Simulation summary

Compound  Space group  Theory  Near-Fermi-level density of states (DOS, window half-width ≈ 0.2 eV) [states/eV per atom]
La2YBiTe2  Imm2  r²SCAN  0.543